DFT results

short-circuited TiN(111)/Hf0.5Zr0.5O2(001)/TiN(111) capacitor with a polar Pca2_1 film and Ti-terminated electrodes, 8 cation planes thick, ordered alloy, rock-salt TiN strained to fit the film, abrupt single-domain model, polarization counted from cubic fluorite, with V in place of all the outermost cations and 1/2 O added for each outermost cation at its top interface, polarized away from the top interface, planes counted from the interface that the polarization points away from; r2SCAN+rVV10 (remark: not checked against measurements; some inner layers became distorted); mean QTAIM charge of the cations in cation plane 1: 1.76 e; mean QTAIM charge of the cations in cation plane 2: 2.68 e; mean QTAIM charge of the cations in cation plane 3: 2.67 e; mean QTAIM charge of the cations in cation plane 4: 2.67 e; mean QTAIM charge of the cations in cation plane 5: 2.67 e; mean QTAIM charge of the cations in cation plane 6: 2.65 e
RuAl/Hf0.5Zr0.5O2/RuAl capacitor (polar Pca2_1 (001) film, (110) electrodes, short-circuited), 8 cation planes thick, ordered alloy, CsCl-type RuAl strained to fit the film, abrupt single-domain model, polarization counted from cubic fluorite, with 1/2 O removed and 1/2 N added for each outermost cation at its top interface, polarized away from the top interface, planes counted from the interface that the polarization points away from; r2SCAN+rVV10 (remark: not checked against measurements); mean QTAIM charge of the cations in cation plane 1: 2.48 e; mean QTAIM charge of the cations in cation plane 2: 2.67 e; mean QTAIM charge of the cations in cation plane 3: 2.67 e; mean QTAIM charge of the cations in cation plane 4: 2.67 e; mean QTAIM charge of the cations in cation plane 5: 2.67 e; mean QTAIM charge of the cations in cation plane 6: 2.67 e
a shorted capacitor of tetragonal (P4mm) BaTiO3 (001) between Pt(001) electrodes, 17 cation planes thick, ending in TiO2, fcc Pt strained to fit the film, abrupt single-domain model, with Al in place of all the outermost cations at its top interface, polarized toward the top interface, reached by spontaneous reversal from the opposite polarity, planes counted from the interface that the polarization points away from; r2SCAN+rVV10 (remark: not checked against measurements); mean QTAIM charge of the cations in cation plane 1: 2.18 e; mean QTAIM charge of the cations in cation plane 2: 1.57 e; mean QTAIM charge of the cations in cation plane 3: 2.29 e; mean QTAIM charge of the cations in cation plane 4: 1.56 e; mean QTAIM charge of the cations in cation plane 5: 2.30 e; mean QTAIM charge of the cations in cation plane 6: 1.56 e
short-circuited Ru(0001)/Hf0.5Zr0.5O2(111)/Ru(0001) capacitor with a polar Pca2_1 film, 6 cation planes thick, ordered alloy, hcp Ru strained to fit the film, abrupt single-domain model, polarization counted from cubic fluorite, with Hf in place of all the outermost cations at its top interface, polarized away from the top interface, planes counted from the interface that the polarization points away from; r2SCAN+rVV10 (remark: not checked against measurements); mean QTAIM charge of the cations in cation plane 1: 2.57 e; mean QTAIM charge of the cations in cation plane 2: 2.67 e; mean QTAIM charge of the cations in cation plane 3: 2.67 e; mean QTAIM charge of the cations in cation plane 4: 2.67 e; mean QTAIM charge of the cations in cation plane 5: 2.67 e; mean QTAIM charge of the cations in cation plane 6: 2.52 e
a shorted capacitor of polar (Pca21) ZrO2 (111) between Ru(0001) electrodes, 6 cation planes thick, hcp Ru strained to fit the film, abrupt single-domain model, polarization counted from cubic fluorite, with 1/2 O added for each outermost cation at its top interface, polarized toward the top interface, planes counted from the interface that the polarization points away from; r2SCAN+rVV10 (remark: not checked against measurements); mean QTAIM charge of the cations in cation plane 1: 2.58 e; mean QTAIM charge of the cations in cation plane 2: 2.68 e; mean QTAIM charge of the cations in cation plane 3: 2.68 e; mean QTAIM charge of the cations in cation plane 4: 2.68 e; mean QTAIM charge of the cations in cation plane 5: 2.68 e; mean QTAIM charge of the cations in cation plane 6: 2.62 e
a shorted capacitor of wurtzite Zn0.67Mg0.33O (0001) between Re(0001) electrodes, 8 cation planes thick, ordered alloy with zigzag chains of the rarer cation, hcp Re strained to fit the film, single domain, planes counted from the interface that the polarization points away from; r2SCAN+rVV10 (remark: not checked against measurements; an interface reacted); mean QTAIM charge of the cations in cation plane 1: 1.04 e; mean QTAIM charge of the cations in cation plane 2: 1.40 e; mean QTAIM charge of the cations in cation plane 3: 1.41 e; mean QTAIM charge of the cations in cation plane 4: 1.41 e; mean QTAIM charge of the cations in cation plane 5: 1.41 e; mean QTAIM charge of the cations in cation plane 6: 1.41 e
short-circuited W(110)/Hf0.5Zr0.5O2(001)/W(110) capacitor with a polar Pca2_1 film, 8 cation planes thick, ordered alloy, bcc W strained to fit the film, abrupt single-domain model, polarization counted from cubic fluorite, with Mg in place of all the outermost cations and 1 O removed for each outermost cation at its top interface, polarized away from the top interface, planes counted from the interface that the polarization points away from; r2SCAN+rVV10 (remark: not checked against measurements; the film became distorted at an interface); mean QTAIM charge of the cations in cation plane 1: 1.70 e; mean QTAIM charge of the cations in cation plane 2: 2.65 e; mean QTAIM charge of the cations in cation plane 3: 2.68 e; mean QTAIM charge of the cations in cation plane 4: 2.68 e; mean QTAIM charge of the cations in cation plane 5: 2.68 e; mean QTAIM charge of the cations in cation plane 6: 2.68 e
wurtzite Al0.67Sc0.33N(0001) thin-film capacitor with its top and bottom Ni(111) electrodes shorted together, 8 cation layers thick, ordered alloy with zigzag minority-cation chains, fcc Ni strained to match the film, abrupt interfaces, single domain, layers numbered from the interface the polarization points away from; r2SCAN+rVV10 (remark: not checked against measurements); mean QTAIM charge of the cations in cation plane 1: 2.20 e; mean QTAIM charge of the cations in cation plane 2: 2.23 e; mean QTAIM charge of the cations in cation plane 3: 2.23 e; mean QTAIM charge of the cations in cation plane 4: 2.23 e; mean QTAIM charge of the cations in cation plane 5: 2.23 e; mean QTAIM charge of the cations in cation plane 6: 2.23 e
shorted capacitor of (0001)-oriented wurtzite-type GaN with (001)-oriented, LaO-terminated LaNiO3 electrodes, 8 cation planes thick, cubic perovskite LaNiO3 strained to fit the film, single domain, planes counted from the interface that the polarization points away from; r2SCAN+rVV10 (remark: not checked against measurements; an electrode reconstructed; an interface reacted); mean QTAIM charge of the cations in cation plane 1: 1.62 e; mean QTAIM charge of the cations in cation plane 2: 1.62 e; mean QTAIM charge of the cations in cation plane 3: 1.62 e; mean QTAIM charge of the cations in cation plane 4: 1.62 e; mean QTAIM charge of the cations in cation plane 5: 1.62 e; mean QTAIM charge of the cations in cation plane 6: 1.62 e
a shorted capacitor of polar (Pca21) HfO2 (001) between W(110) electrodes, 8 cation planes thick, bcc W strained to fit the film, abrupt single-domain model, polarization counted from cubic fluorite, with 1/2 O added for each outermost cation at its top interface, polarized toward the top interface, planes counted from the interface that the polarization points away from; r2SCAN+rVV10 (remark: not checked against measurements); mean QTAIM charge of the cations in cation plane 1: 2.44 e; mean QTAIM charge of the cations in cation plane 2: 2.65 e; mean QTAIM charge of the cations in cation plane 3: 2.65 e; mean QTAIM charge of the cations in cation plane 4: 2.66 e; mean QTAIM charge of the cations in cation plane 5: 2.66 e; mean QTAIM charge of the cations in cation plane 6: 2.66 e
shorted Mo(110)/w-Al0.67Sc0.33N(0001)/Al(111) stack, listed bottom/film/top, 8 cation planes thick, ordered alloy with zigzag chains of the rarer cation, bcc Mo and fcc Al strained to fit the film, abrupt single-domain model, polarized away from the top interface, planes counted from the interface that the polarization points away from; r2SCAN+rVV10 (remark: not checked against measurements; an electrode reconstructed); mean QTAIM charge of the cations in cation plane 1: 2.22 e; mean QTAIM charge of the cations in cation plane 2: 2.23 e; mean QTAIM charge of the cations in cation plane 3: 2.22 e; mean QTAIM charge of the cations in cation plane 4: 2.22 e; mean QTAIM charge of the cations in cation plane 5: 2.23 e; mean QTAIM charge of the cations in cation plane 6: 2.22 e
a shorted capacitor of wurtzite Al0.86Sc0.14N (0001) between Ta-ended TaN(111) electrodes, 8 cation planes thick, ordered alloy with zigzag chains of the rarer cation, rock-salt TaN strained to fit the film, abrupt single-domain model, planes counted from the interface that the polarization points away from; r2SCAN+rVV10 (remark: not checked against measurements; an electrode reconstructed); mean QTAIM charge of the cations in cation plane 1: 2.32 e; mean QTAIM charge of the cations in cation plane 2: 2.32 e; mean QTAIM charge of the cations in cation plane 3: 2.32 e; mean QTAIM charge of the cations in cation plane 4: 2.32 e; mean QTAIM charge of the cations in cation plane 5: 2.32 e; mean QTAIM charge of the cations in cation plane 6: 2.32 e
a shorted capacitor of polar (Pca21) ZrO2 (001) between Ti-ended TiN(111) electrodes, 8 cation planes thick, rock-salt TiN strained to fit the film, abrupt single-domain model, polarization counted from cubic fluorite, polarized from bottom to top, with one O moved from the film's outermost layer into the electrode at the top interface, one per 80 Å², neutral cell, planes counted from the interface that the polarization points away from; r2SCAN+rVV10 (remark: not checked against measurements; an electrode reconstructed; the defect may be spread over several sites); mean QTAIM charge of the cations in cation plane 1: 2.21 e; mean QTAIM charge of the cations in cation plane 2: 2.67 e; mean QTAIM charge of the cations in cation plane 3: 2.68 e; mean QTAIM charge of the cations in cation plane 4: 2.68 e; mean QTAIM charge of the cations in cation plane 5: 2.68 e; mean QTAIM charge of the cations in cation plane 6: 2.67 e
wurtzite Al0.67Sc0.33N(0001) thin-film capacitor with its top and bottom Pt(111) electrodes shorted together, 8 cation planes thick, ordered alloy with zigzag chains of the rarer cation, fcc Pt strained to fit the film, abrupt single-domain model, with Ti in place of the metal of the electrode's first plane at its top interface, polarized away from the top interface, planes counted from the interface that the polarization points away from; r2SCAN+rVV10 (remark: not checked against measurements; an electrode reconstructed); mean QTAIM charge of the cations in cation plane 1: 2.15 e; mean QTAIM charge of the cations in cation plane 2: 2.22 e; mean QTAIM charge of the cations in cation plane 3: 2.23 e; mean QTAIM charge of the cations in cation plane 4: 2.23 e; mean QTAIM charge of the cations in cation plane 5: 2.22 e; mean QTAIM charge of the cations in cation plane 6: 2.23 e
a shorted capacitor of tetragonal (P4mm) BaTiO3 (001) on SrO-ended SrRuO3(001) and under Ir(001), 17 cation planes thick, ending in TiO2, cubic perovskite SrRuO3 and fcc Ir strained to fit the film, abrupt single-domain model, polarized away from the top interface, reached by spontaneous reversal from the opposite polarity, planes counted from the interface that the polarization points away from; r2SCAN+rVV10 (remark: not checked against measurements); mean QTAIM charge of the cations in cation plane 1: 2.13 e; mean QTAIM charge of the cations in cation plane 2: 1.57 e; mean QTAIM charge of the cations in cation plane 3: 2.29 e; mean QTAIM charge of the cations in cation plane 4: 1.56 e; mean QTAIM charge of the cations in cation plane 5: 2.29 e; mean QTAIM charge of the cations in cation plane 6: 1.56 e
short-circuited Mo(110)/Hf0.5Zr0.5O2(001)/Mo(110) capacitor with a polar Pca2_1 film, 8 cation planes thick, ordered alloy, bcc Mo strained to fit the film, abrupt single-domain model, polarization counted from cubic fluorite, polarized from bottom to top, with one added H atom in the top electrode, one per 79 Å², neutral cell, planes counted from the interface that the polarization points away from; r2SCAN+rVV10 (remark: not checked against measurements); mean QTAIM charge of the cations in cation plane 1: 2.45 e; mean QTAIM charge of the cations in cation plane 2: 2.67 e; mean QTAIM charge of the cations in cation plane 3: 2.67 e; mean QTAIM charge of the cations in cation plane 4: 2.67 e; mean QTAIM charge of the cations in cation plane 5: 2.67 e; mean QTAIM charge of the cations in cation plane 6: 2.67 e
short-circuited TiN(111)/HfO2(001)/TiN(111) capacitor with a polar Pca2_1 film and Ti-terminated electrodes, 8 cation planes thick, rock-salt TiN strained to fit the film, abrupt single-domain model, polarization counted from cubic fluorite, polarized from bottom to top, with one O moved from the film's outermost layer into the electrode at the bottom interface, one per 79 Å², neutral cell, planes counted from the interface that the polarization points away from; r2SCAN+rVV10 (remark: not checked against measurements; an electrode reconstructed; the defect may be spread over several sites); mean QTAIM charge of the cations in cation plane 1: 2.20 e; mean QTAIM charge of the cations in cation plane 2: 2.65 e; mean QTAIM charge of the cations in cation plane 3: 2.66 e; mean QTAIM charge of the cations in cation plane 4: 2.66 e; mean QTAIM charge of the cations in cation plane 5: 2.66 e; mean QTAIM charge of the cations in cation plane 6: 2.65 e
short-circuited Ru/wz-AlN/Ru heterostructure with all layers (0001)-oriented, 8 cation planes thick, hcp Ru strained to fit the film, abrupt single-domain model, with 1/3 N removed for each outermost cation at its top interface, polarized away from the top interface, planes counted from the interface that the polarization points away from; r2SCAN+rVV10 (remark: not checked against measurements); mean QTAIM charge of the cations in cation plane 1: 2.23 e; mean QTAIM charge of the cations in cation plane 2: 2.40 e; mean QTAIM charge of the cations in cation plane 3: 2.40 e; mean QTAIM charge of the cations in cation plane 4: 2.40 e; mean QTAIM charge of the cations in cation plane 5: 2.40 e; mean QTAIM charge of the cations in cation plane 6: 2.40 e
capacitor stack at 0 V (film: wurtzite ZnO (0001), both electrodes: N-terminated WN (0001)), single-domain ferroelectric 8 cation planes thick, misfit taken up by straining NiAs-type WN, abrupt interfaces, P directed from plane 1 toward the opposite interface; r2SCAN+rVV10 (remark: not checked against measurements; an electrode reconstructed); mean QTAIM charge of the cations in cation plane 1: 1.27 e; mean QTAIM charge of the cations in cation plane 2: 1.25 e; mean QTAIM charge of the cations in cation plane 3: 1.27 e; mean QTAIM charge of the cations in cation plane 4: 1.27 e; mean QTAIM charge of the cations in cation plane 5: 1.27 e; mean QTAIM charge of the cations in cation plane 6: 1.27 e